antifluorite K2O (Fm-3m) / HSE06 / high-frequency dielectric constant 2.72 / RI 1.65 / birefringence magnitude 0.000 / sub-bandgap reflectance 0.060 / optical polarizability 5.60 Å³ per formula unit
Ca2 Ge1 S3 (Immm) / HSE06 / high-frequency dielectric constant 7.45 / RI 2.73 / birefringence magnitude 0.572 / sub-bandgap reflectance 0.215 / optical polarizability 21.7 Å³ per formula unit
YAl3N4 (Cm) / HSE06 / high-frequency dielectric constant 4.82 / RI 2.20 / birefringence magnitude 0.066 / sub-bandgap reflectance 0.140 / optical polarizability 13.1 Å³ per formula unit
Sr2AgCuSe2F2 (P-4m2) / HSE06 / high-frequency dielectric constant 4.93 / RI 2.22 / birefringence magnitude 0.283 / sub-bandgap reflectance 0.144 / optical polarizability 20.8 Å³ per formula unit
In2 Te3 (I41md) / r²SCAN and r²SCAN+rVV10 / high-frequency dielectric constant 6.59 / lattice contribution to the static dielectric constant 2.71 / RI 2.57 / birefringence magnitude 0.109 / sub-bandgap reflectance 0.193 / optical polarizability 31.4 Å³ per formula unit
Al1 As1 Ga1 P1 (R3m) / HSE06 / high-frequency dielectric constant 8.66 / RI 2.94 / birefringence magnitude 0.012 / sub-bandgap reflectance 0.243 / optical polarizability 14.8 Å³ per formula unit
NASICON-type RbZr2(PO4)3 / HSE06 / high-frequency dielectric constant 2.77 / RI 1.66 / birefringence magnitude 0.029 / sub-bandgap reflectance 0.062 / optical polarizability 23.7 Å³ per formula unit
Ag1 O8 S2 Y1 (P21/m) / HSE06 / high-frequency dielectric constant 2.74 / RI 1.66 / birefringence magnitude 0.054 / sub-bandgap reflectance 0.061 / optical polarizability 14.0 Å³ per formula unit
Sr3GeO5 (P-43m) / r2SCAN / high-frequency dielectric constant 3.21 / lattice contribution to the static dielectric constant 7.30 / RI 1.79 / birefringence magnitude 0.000 / sub-bandgap reflectance 0.081 / optical polarizability 15.1 Å³ per formula unit
La2MgTiO6 (P21/c) / HSE06 / high-frequency dielectric constant 4.48 / RI 2.12 / birefringence magnitude 0.031 / sub-bandgap reflectance 0.128 / optical polarizability 15.7 Å³ per formula unit
Na2SO3 (P-3) / HSE06 / high-frequency dielectric constant 2.39 / RI 1.55 / birefringence magnitude 0.053 / sub-bandgap reflectance 0.046 / optical polarizability 5.89 Å³ per formula unit; vs measured: refractive index = 1.565 (hexagonal, at 589 nm, anisotropic crystal)
Ag3 O4 Ru1 (P4122) / HSE06 / high-frequency dielectric constant 8.04 / RI 2.84 / birefringence magnitude 0.008 / sub-bandgap reflectance 0.229 / optical polarizability 17.9 Å³ per formula unit
Bi3CuO6 (P2/m) / r2SCAN / high-frequency dielectric constant 7.98 / RI 2.83 / birefringence magnitude 0.374 / sub-bandgap reflectance 0.228 / optical polarizability 24.4 Å³ per formula unit / highest polar LO phonon frequency 616 cm^-1
P (P-3m1) / r²SCAN and r²SCAN+rVV10 / high-frequency dielectric constant 8.85 / lattice contribution to the static dielectric constant 0.00 / RI 2.97 / birefringence magnitude 0.979 / sub-bandgap reflectance 0.247 / optical polarizability 3.72 Å³ per formula unit; vs measured: P (black phosphorus, Cmce): size of the birefringence = 0.245 (at 520 nm); P (yellow, I-43m): refractive index = 2.1442 (at 589 nm, 298 K)
Tl2PbHfS4 (C2/c) / HSE06 / high-frequency dielectric constant 8.60 / RI 2.93 / birefringence magnitude 0.086 / sub-bandgap reflectance 0.241 / optical polarizability 34.6 Å³ per formula unit
N2 O3 Ti3 (Cm) / HSE06 / high-frequency dielectric constant 6.90 / RI 2.63 / birefringence magnitude 0.376 / sub-bandgap reflectance 0.201 / optical polarizability 14.4 Å³ per formula unit